Simulation summary

ThY$_8$C$_2$N$_4$F$_6$ [C2/m]
functional: r2SCAN
rigidity modulus: 80 GPa
Young's modulus: 199 GPa

CuBe2GaTe4 [Pmn21]
functional: r2SCAN+rVV10
rigidity modulus: 34 GPa
Young's modulus: 87 GPa

Ca$_2$SrSiO$_5$ [R3m]
functional: r2SCAN
rigidity modulus: 46 GPa
Young's modulus: 121 GPa

Au$_4$CuCs [Cmmm]
functional: r2SCAN
rigidity modulus: 24 GPa
Young's modulus: 64 GPa